DFT results

transition-state theory on rev-vdW-DF2//r2SCAN+rVV10 gives the reaction RuCp2 → C10H9Ru* + H* (by C-H scission; RuCp2 = bis(cyclopentadienyl)ruthenium) at a full inhibitor layer of bis(dimethylamino)dimethylsilane (bound by SiMe2(NMe2)2 → SiC6H17N2* + ½ H2; 1.9 per nm²), less one molecule per cell, on bare Ru(0001) slab (at a gas pressure of 10 Pa, in a 1.57 nm² simulation cell) (remark: not checked against measurements; from a constrained structure, not a true saddle; the top may be a constrained point on the way into the layer; with estimated vibrations) an activation energy for reaction out of the adsorbed state from the Arrhenius equation at 250 °C of 0.30 eV, a log10 of the forward rate constant from the adsorbed state (s⁻¹) at 250 °C of 9.5 and a log10(k_rev/s⁻¹) at 250 °C of 3.0. transition-state theory on r2SCAN+rVV10 predicts that tetrakis(dimethylamido)hafnium adsorbed on a full inhibitor layer of 1,2-ethanedithiol (bound by ethanedithiol + NH2* → C2H5S2* + NH3; 3.4 per nm²), less one molecule per cell, on NH2/NH-terminated amorphous Si3N4 (4.3 NH2/nm², 4.3 NH/nm²) (A = 1.16 nm² per cell) (remark: not checked against measurements; one patch of a glass that a learned potential made; the reference layer relaxed to a lower form; the slab has a lower form; with estimated vibrations) has an Arrhenius activation energy for molecular desorption (250 °C) of 0.89 eV, a log10(A_des / s⁻¹) for molecular desorption at 250 °C of 20.4, a log10 of the first-order rate constant for molecular desorption in s⁻¹ at 150 °C of 9.7 and a log10 of the first-order rate constant for molecular desorption in s⁻¹ at 250 °C of 11.8. optB88-vdW//r2SCAN+rVV10 gives the reaction [C4H9S]* + Ta(NtBu)(NMe2)3 → NMe2* + [C4H9S]Ta(NtBu)(NMe2)2 (Ta(NtBu)(NMe2)3 = (tert-butylimido)tris(dimethylamido)tantalum) at a full inhibitor layer of butanethiol (bound by BuSH → C4H9S* + ½ H2; 5.9 per nm²), less one molecule per cell, on bare Mo(110) slab (A = 1.54 nm² per cell) (remark: not checked against measurements; a structure isn't fully relaxed; a surface atom is drawn up, over an unknown barrier; from a constrained structure, not a true saddle; its electronic state is in doubt) an ETS − EIS, with the adsorbed state as initial state (IS) of 6.41 eV. transition-state theory on ωB97M-V//r2SCAN+rVV10 gives the reaction O-H* + Mo(MeCp)(CO)2(NO) → O-Mo(CO)2(NO)* + MeCpH (Mo(MeCp)(CO)2(NO) = dicarbonyl(methylcyclopentadienyl)(nitrosyl)molybdenum) at a full inhibitor layer of acetic acid (bound by AcOH + OH* → C2H3O2* + H2O; 3.4 per nm²) on amorphous SiO2 with 4.1 OH/nm² (at a gas pressure of 10 Pa, in a 1.45 nm² simulation cell) (remark: not checked against measurements; one patch of a glass that a learned potential made; the slab has a lower form; with estimated vibrations) a log10 of the forward rate constant from the adsorbed state (s⁻¹) at 250 °C of -14.1. r2SCAN+rVV10 predicts that the reaction F* + Hf(NMe2)4 → NMe2* + HfF(NMe2)3 (Hf(NMe2)4 = tetrakis(dimethylamido)hafnium) on non-crystalline HfO2 with an areal fluorine density of 6.7 atoms nm⁻² (A = 1.19 nm² per cell) (remark: one patch of a glass that a learned potential made; the slab has a lower form) has a length of the new N-Hf bond in the product of 2.01 Å. rev-vdW-DF2//r2SCAN+rVV10 gives the reaction C8H20NSi* + H2 → SiMe2(nBu)(NMe2) + H* at a full inhibitor layer of butyl(dimethylamino)dimethylsilane (bound by SiMe2(nBu)(NMe2) → SiC8H20N* + ½ H2; 1.3 per nm²) on bare Cu(111) slab (A = 1.48 nm² per cell) (remark: r2SCAN+rVV10 missed its lab check on layers' densities and losses) an ETS − EIS, with the adsorbed state as initial state (IS) of 0.74 eV, an apparent activation energy relative to the separated reactants of 0.65 eV, a largest barrier from a minimum on the path itself of 0.95 eV, a reaction energy to the adsorbed products, relative to the separated reactants of -0.92 eV, an E(separated products) − E(separated reactants) of 0.20 eV and a ΔE_des (gaseous product) of 1.12 eV. r2SCAN+rVV10 gives the reaction Ge-H* + RuO4 → Ge-(RuO4·H)* on Si0.5Ge0.5(100)-(2×1), with one H on each dimer atom (1.22 nm² cell) (remark: this method missed its lab check on barriers; one random arrangement of the alloy) an apparent activation energy relative to the separated reactants of -0.34 eV. transition-state theory on optB88-vdW//r2SCAN+rVV10 gives the reaction Ru(tmm)(CO)3 → Ru(tmm)(CO)3* (between the inhibitors; Ru(tmm)(CO)3 = tricarbonyl(trimethylenemethane)ruthenium) at a full inhibitor layer of butanal (bound by butanal → C4H7O* + ½ H2; 4.0 per nm²), less one molecule per cell, on bare W(110) (1.48 nm² cell, gas at 10 Pa) (remark: not checked against measurements; from a constrained structure, not a true saddle; the inhibitors move aside, over an unknown barrier; the top may be a constrained point on the way into the layer; the top may be too high; with estimated vibrations) a lg(r_net / s⁻¹) per site, competing pathways excluded, T = 150 °C of -7.0, a lg(r_net / s⁻¹) per site, competing pathways excluded, T = 250 °C of -6.2 and a lg(r_net / s⁻¹) per site, competing pathways excluded, T = 350 °C of -5.7. transition-state theory on optB88-vdW//r2SCAN+rVV10 gives the reaction O-H* + Ru(dmbd)(CO)3 → O-Ru(CO)3(dmbd·H)* (Ru(dmbd)(CO)3 = tricarbonyl(2,3-dimethylbutadiene)ruthenium) on hydroxylated hexagonal La2O3(0001), with 10.0 OH per nm² (1.20 nm² cell, gas at 10 Pa) (remark: r2SCAN+rVV10 missed its lab check on sticking probabilities; a lower path may exist; other bonds change too; the slab has a lower form; the surface has many forms, and lower ones may exist; with estimated vibrations) a log10 of the forward rate constant from the adsorbed state (s⁻¹) at 250 °C of -4.0. r2SCAN+rVV10 gives the reaction MoO2Cl2 → MoOCl2* + O* at a full inhibitor layer of pyridine (bound by pyridine → C5H4N* + ½ H2; 5.2 per nm²) on bare cubic TaN(100), distorted (1.54 nm² cell) (remark: the ideal slab's distortion is peculiar to this cell; the reference layer relaxed to a lower form) a reacting Mo-O distance at the transition state of 2.79 Å and a reacting O-Ta distance at the transition state of 1.80 Å. transition-state theory on rev-vdW-DF2//r2SCAN+rVV10 predicts that the reaction RuH(dmpd)* + H2 → RuH2* + Hdmpd on Si(100)-(2×1), with one H on each dimer atom, carrying the product of Si-H* + Ru(dmpd)2 → Si-Ru(dmpd)* + Hdmpd (with further changes of bonds) (at a gas pressure of 10 Pa, in a 1.18 nm² simulation cell) (remark: not checked against measurements; a higher saddle may lie on the way; other bonds change too; the precursor's own reaction is doubtful) has a log10(k_rev/s⁻¹) at 250 °C of 7.1. transition-state theory on optB88-vdW//r2SCAN+rVV10 gives the reaction [C6H6O3P]* + Ru(tmm)(CO)3 → [C6H6O3P]Ru(tmm)(CO)2* + CO (Ru(tmm)(CO)3 = tricarbonyl(trimethylenemethane)ruthenium) at a full inhibitor layer of phenylphosphonic acid (bound by PhPO3H2 → PC6H6O3* + ½ H2; 4.5 per nm²) on bare (100) face of TiN (at a gas pressure of 10 Pa, in a 1.78 nm² simulation cell) (remark: not checked against measurements; from a constrained structure, not a true saddle; its electronic state is in doubt; with estimated vibrations) a log10 of the forward rate constant from the adsorbed state (s⁻¹) at 250 °C of -42.4. transition-state theory on rev-vdW-DF2//r2SCAN+rVV10 predicts that the reaction O-H* + Zr(NMe2)4 → O-Zr(NMe2)3* + HNMe2 (Zr(NMe2)4 = tetrakis(dimethylamido)zirconium) on disordered RuO2 layer on Ru(0001), with 3.8 OH per nm² (a model of ruthenium's native oxide) (1.57 nm² cell, gas at 10 Pa) (remark: this method missed its lab check on sticking probabilities; its electronic state is in doubt; one patch of a glass that a learned potential made) has a log10(k_rev/s⁻¹) at 250 °C of 10.6 and a log10 of the reaction probability at 250 °C of 0.0. transition-state theory on ωB97M-V//r2SCAN+rVV10 gives the reaction Mo(CO)2(NO)* + H2 → Mo(CO)(NO)(H2)* + CO (with further changes of bonds, with the co-reactant's H-H bond parted) on hydroxylated monoclinic ZrO2(-111), with 4.5 bridging OH per nm², carrying the product of O-H* + Mo(MeCp)(CO)2(NO) → O-Mo(CO)2(NO)* + MeCpH (at a gas pressure of 10 Pa, in a 1.33 nm² simulation cell) (remark: not checked against measurements; other bonds change too; the reference surface relaxed to a lower form) a lg(r_net / s⁻¹) per site, competing pathways excluded, T = 150 °C of -5.2, a lg(r_net / s⁻¹) per site, competing pathways excluded, T = 250 °C of -3.6, a lg(r_net / s⁻¹) per site, competing pathways excluded, T = 350 °C of -2.5 and a lg(r_net / s⁻¹) per site, competing pathways excluded, T = 450 °C of -1.8. r2SCAN+rVV10 predicts that H2 adsorbed on a-TiO2 (4.1 OH nm⁻²) bearing O-Mo(CO)3(cht·H)* from O-H* + Mo(cht)(CO)3 → O-Mo(CO)3(cht·H)* (A = 1.46 nm² per cell) (remark: one patch of a glass that a learned potential made) has a nearest-neighbour distance from the molecule's H to surface Ti of 2.64 Å and an adsorbate net charge from Bader analysis of 0.00 e. transition-state theory on rev-vdW-DF2//r2SCAN+rVV10 gives the reaction O-H* + Ru(tmm)(CO)3 → O-Ru(CO)3(tmm·H)* (Ru(tmm)(CO)3 = tricarbonyl(trimethylenemethane)ruthenium) at a full inhibitor layer of pyridine (bound by pyridine → C5H4N* + H*; 2.0 per nm²), less one molecule per cell, on amorphous MoO3 with 4.1 OH/nm² (model of the native oxide on Mo) (at a gas pressure of 10 Pa, in a 1.46 nm² simulation cell) (remark: not checked against measurements; a structure isn't fully relaxed; from a constrained structure, not a true saddle; one patch of a glass that a learned potential made; with estimated vibrations) an activation energy for reaction out of the adsorbed state from the Arrhenius equation at 250 °C of 0.67 eV, a log10 of the forward rate constant from the adsorbed state (s⁻¹) at 250 °C of 6.7, a log10(k_rev/s⁻¹) at 250 °C of 5.6 and a log10 of forward reaction events per site per second at 250 °C, disregarding the reverse reaction of -1.4.